Computed values

Compound & Symmetry & Method & Remark & Result & measured \\
\hline
ordered Si$_{0.5}$Sn$_{0.375}$Ge$_{0.125}$ & P$\bar{4}$3m & DFT-PBE & - & density 4.261 g cm⁻³; average nearest-neighbour interatomic distance 2.529 angstrom; a-axis length 5.952 angstrom; mean nearest-neighbour (NN) distance of tin for a coordination number of 4 2.612 angstrom; mean nearest-neighbour (NN) distance of germanium for a coordination number of 4 2.479 angstrom & - \\
KLiTaNbO6 & C2 & DFT-PBEsol & - & density 5.031 g cm⁻³; average nearest-neighbour interatomic distance 2.031 angstrom; a-axis length 5.258 angstrom; unit-cell parameter b 9.547 angstrom; c-axis length 5.470 angstrom; lattice angle β of the conventional cell 90.87 ° & - \\
Al$_{3}$Ga$_{6}$In$_{2}$P$_{12}$Sb & C2 & DFT (r2SCAN) & - & density 3.885 g cm⁻³; average nearest-neighbour interatomic distance 2.380 angstrom; a-axis length 11.28 angstrom; unit-cell parameter b 10.95 angstrom; c-axis length 9.032 angstrom; lattice angle β of the conventional cell 110.6 ° & - \\
rhombohedral LN & R3c & DFT-PBE & - & density 4.518 g cm⁻³; average nearest-neighbour interatomic distance 1.924 angstrom; a-axis length 5.186 angstrom; c-axis length 14.00 angstrom; mean nearest-neighbour (NN) distance of niobium for a coordination number of 6 2.020 angstrom & density 4.64 g/cm³ (trigonal, X-ray density), a = 5.147, c = 13.856 Å (trigonal, distorted ilmenite type, single crystal) \\
Cd$_{4}$HfO$_{8}$Sn & P2/m & DFT-PBE & - & density 7.766 g cm⁻³; average nearest-neighbour interatomic distance 2.153 angstrom; a-axis length 5.611 angstrom; unit-cell parameter b 3.239 angstrom; c-axis length 10.29 angstrom; lattice angle β of the conventional cell 91.19 ° & - \\
AlAs$_{3}$In$_{5}$P$_{2}$Sb & P1 & DFT (r2SCAN) & - & density 5.075 g cm⁻³; average nearest-neighbour interatomic distance 2.537 angstrom; a-axis length 6.997 angstrom; unit-cell parameter b 7.376 angstrom; c-axis length 7.376 angstrom; mean nearest-neighbour (NN) distance of aluminum for a coordination number of 4 2.481 angstrom & - \\
Ag$_{6}$NbO$_{8}$V & C2 & DFT-PBEsol & - & density 6.618 g cm⁻³; average nearest-neighbour interatomic distance 1.935 angstrom; a-axis length 9.857 angstrom; unit-cell parameter b 5.020 angstrom; c-axis length 10.34 angstrom; lattice angle β of the conventional cell 115.7 ° & - \\
Cd4Te3Se & P-43m & DFT-PBE & - & density 5.478 g cm⁻³; average nearest-neighbour interatomic distance 2.772 angstrom; a-axis length 6.513 angstrom; mean nearest-neighbour (NN) distance of tellurium for a coordination number of 4 2.854 angstrom; mean nearest-neighbour (NN) distance of selenium for a coordination number of 4 2.723 angstrom & - \\
NiPd$_{2}$Si$_{8}$Ti$_{5}$ & Pm & DFT-PBEsol & - & density 5.406 g cm⁻³; average nearest-neighbour interatomic distance 2.448 angstrom; a-axis length 6.279 angstrom; unit-cell parameter b 3.715 angstrom; c-axis length 9.722 angstrom; lattice angle β of the conventional cell 95.04 ° & - \\
CdMg$_{7}$S$_{4}$Se$_{2}$Te$_{2}$ & Pm & DFT-PBEsol & - & density 3.278 g cm⁻³; average nearest-neighbour interatomic distance 2.510 angstrom; a-axis length 6.801 angstrom; unit-cell parameter b 4.214 angstrom; c-axis length 14.57 angstrom; lattice angle β of the conventional cell 90.02 ° & - \\
Br$_{5}$Cl$_{3}$Cs$_{12}$O$_{2}$ & R32 & DFT-PBEsol & - & density 4.032 g cm⁻³; average nearest-neighbour interatomic distance 3.088 angstrom; a-axis length 13.33 angstrom; c-axis length 17.14 angstrom; mean nearest-neighbour (NN) distance of chlorine for a coordination number of 6 3.567 angstrom; mean nearest-neighbour (NN) distance of bromine for a coordination number of 6 3.579 angstrom & - \\
Sn3PbSe4 & Pm-3m & DFT (r2SCAN) & - & density 6.571 g cm⁻³; average nearest-neighbour interatomic distance 3.028 angstrom; a-axis length 6.057 angstrom; mean nearest-neighbour (NN) distance of lead for a coordination number of 6 3.028 angstrom; mean nearest-neighbour (NN) distance of tin for a coordination number of 6 3.028 angstrom & - \\
Au$_{3}$CoCu$_{2}$In$_{6}$ & P2/m & DFT-PBE & - & density 9.607 g cm⁻³; average nearest-neighbour interatomic distance 2.732 angstrom; a-axis length 5.474 angstrom; unit-cell parameter b 9.341 angstrom; c-axis length 5.618 angstrom; lattice angle β of the conventional cell 118.1 ° & - \\
O$_{3}$ScY & C2/m & DFT-PBEsol & - & density 4.976 g cm⁻³; average nearest-neighbour interatomic distance 2.121 angstrom; a-axis length 12.75 angstrom; unit-cell parameter b 3.546 angstrom; c-axis length 6.031 angstrom; lattice angle β of the conventional cell 117.1 ° & O3ScY (perovskite, Pnma): density 4.931 g/cm³ (from unit-cell volume) \\
K2Pd3Te4 & Fddd & DFT-PBE & - & density 5.347 g cm⁻³; average nearest-neighbour interatomic distance 2.900 angstrom; a-axis length 6.867 angstrom; unit-cell parameter b 11.77 angstrom; c-axis length 27.91 angstrom; mean nearest-neighbour (NN) distance of potassium for a coordination number of 15 3.913 angstrom & - \\
Br$_{2}$HfN$_{2}$Ti & P2$_{1}$/m & PBE+D3(BJ) & - & density 5.831 g cm⁻³; average nearest-neighbour interatomic distance 2.239 angstrom; a-axis length 8.028 angstrom; unit-cell parameter b 3.467 angstrom; c-axis length 9.356 angstrom; lattice angle β of the conventional cell 115.0 ° & - \\
ordered Sn$_{0.5}$Ge$_{0.5}$ & I$\bar{4}$m2 & DFT-PBE & - & density 5.297 g cm⁻³; average nearest-neighbour interatomic distance 2.691 angstrom; mean nearest-neighbour (NN) distance of germanium for a coordination number of 4 2.691 angstrom; mean nearest-neighbour (NN) distance of tin for a coordination number of 4 2.691 angstrom & - \\
AlAsGaSb & Pm & DFT (r2SCAN) & - & density 4.690 g cm⁻³; average nearest-neighbour interatomic distance 2.515 angstrom; mean nearest-neighbour (NN) distance of gallium for a coordination number of 4 2.565 angstrom; mean nearest-neighbour (NN) distance of aluminum for a coordination number of 4 2.568 angstrom & - \\
ordered In$_{0.5}$Ga$_{0.5}$N & P$\bar{4}$m2 & DFT-PBE & - & density 6.388 g cm⁻³; average nearest-neighbour interatomic distance 2.040 angstrom; mean nearest-neighbour (NN) distance of gallium for a coordination number of 4 1.998 angstrom; mean nearest-neighbour (NN) distance of indium for a coordination number of 4 2.164 angstrom & - \\
Hf$_{2}$O$_{8}$VW & C222 & DFT-PBEsol & - & density 7.724 g cm⁻³; average nearest-neighbour interatomic distance 1.977 angstrom; a-axis length 5.538 angstrom; unit-cell parameter b 10.10 angstrom; c-axis length 5.533 angstrom; mean nearest-neighbour (NN) distance of hafnium for a coordination number of 6 2.063 angstrom & - \\
Au$_{4}$P$_{4}$PbSi & Amm2 & DFT-PBEsol & - & density 9.615 g cm⁻³; average nearest-neighbour interatomic distance 2.337 angstrom; a-axis length 10.91 angstrom; unit-cell parameter b 3.180 angstrom; c-axis length 11.42 angstrom; mean nearest-neighbour (NN) distance of lead for a coordination number of 9 3.367 angstrom & - \\
SSb$_{4}$Se$_{3}$Te$_{2}$ & Pm & PBE+D3(BJ) & - & density 6.097 g cm⁻³; average nearest-neighbour interatomic distance 2.812 angstrom; a-axis length 7.082 angstrom; unit-cell parameter b 4.087 angstrom; c-axis length 9.797 angstrom; lattice angle β of the conventional cell 103.8 ° & - \\
MoOS$_{8}$W$_{2}$ & Cmmm & DFT-PBEsol & - & density 3.901 g cm⁻³; average nearest-neighbour interatomic distance 2.265 angstrom; a-axis length 9.064 angstrom; unit-cell parameter b 15.61 angstrom; c-axis length 4.430 angstrom; mean nearest-neighbour (NN) distance of oxygen for a coordination number of 2 2.215 angstrom & - \\
Sc2GaAlN4 & Pm & DFT-PBE & - & density 3.963 g cm⁻³; average nearest-neighbour interatomic distance 1.974 angstrom; a-axis length 5.122 angstrom; unit-cell parameter b 3.344 angstrom; c-axis length 5.936 angstrom; lattice angle β of the conventional cell 90.19 ° & - \\
BaO$_{9}$Pb$_{2}$TiZr$_{2}$ & P3m1 & DFT-PBE & - & density 7.219 g cm⁻³; average nearest-neighbour interatomic distance 2.139 angstrom; a-axis length 5.842 angstrom; c-axis length 7.206 angstrom; mean nearest-neighbour (NN) distance of lead for a coordination number of 3 2.559 angstrom; mean nearest-neighbour (NN) distance of barium for a coordination number of 3 2.800 angstrom & - \\
Ge$_{2}$HfO$_{8}$Zr & I$\bar{4}$ & DFT-PBEsol & doubtful: the pseudopotential, basis or grid may have caused an error & density 7.293 g cm⁻³; a-axis length 4.855 angstrom; c-axis length 10.49 angstrom; mean nearest-neighbour (NN) distance of hafnium for a coordination number of 8 2.179 angstrom & - \\
NOV$_{2}$ & P4/mmm & DFT (LDA) & - & density 6.504 g cm⁻³; average nearest-neighbour interatomic distance 2.028 angstrom; mean nearest-neighbour (NN) distance of oxygen for a coordination number of 6 2.034 angstrom; mean nearest-neighbour (NN) distance of nitrogen for a coordination number of 6 2.034 angstrom & - \\
scandium tantalate & C2/m & DFT (r2SCAN) & - & density 5.829 g cm⁻³; average nearest-neighbour interatomic distance 1.939 angstrom; a-axis length 12.92 angstrom; unit-cell parameter b 3.908 angstrom; c-axis length 6.848 angstrom; lattice angle β of the conventional cell 107.2 ° & - \\
Ba2CaPbZr4O12 & I4/mmm & DFT (LDA) & - & density 6.468 g cm⁻³; average nearest-neighbour interatomic distance 2.213 angstrom; a-axis length 5.810 angstrom; c-axis length 16.41 angstrom; mean nearest-neighbour (NN) distance of lead for a coordination number of 12 2.892 angstrom; mean nearest-neighbour (NN) distance of calcium for a coordination number of 12 2.868 angstrom & - \\
ordered Ta$_{0.75}$Nb$_{0.25}$ & Fm$\bar{3}$m & DFT-PBE & - & density 14.47 g cm⁻³; average nearest-neighbour interatomic distance 2.872 angstrom; a-axis length 6.632 angstrom; mean nearest-neighbour (NN) distance of niobium for a coordination number of 8 2.872 angstrom; mean nearest-neighbour (NN) distance of tantalum for a coordination number of 8 2.872 angstrom & - \\
ordered K$_{1.5}$Na$_{0.5}$Te & P$\bar{4}$m2 & DFT-PBE & - & density 2.554 g cm⁻³; average nearest-neighbour interatomic distance 3.451 angstrom; a-axis length 5.667 angstrom; c-axis length 8.007 angstrom; mean nearest-neighbour (NN) distance of potassium for a coordination number of 4 3.489 angstrom; mean nearest-neighbour (NN) distance of sodium for a coordination number of 4 3.412 angstrom & - \\
Br$_{3}$Cl$_{5}$HfZr & P1 & PBE+D3(BJ) & - & density 3.870 g cm⁻³; average nearest-neighbour interatomic distance 2.433 angstrom; a-axis length 6.294 angstrom; unit-cell parameter b 6.486 angstrom; c-axis length 7.612 angstrom; average Cl nearest-neighbor distance 2.421 angstrom & - \\